Computed values

* LuPt2BeSi in P4/nmm: r²SCAN net magnetic moment μ 0.0 μB per atom
* cesium gallium tin telluride (CsGaSnTe4) in P4/nbm: r²SCAN+rVV10 net magnetic moment μ 0.0 μB per atom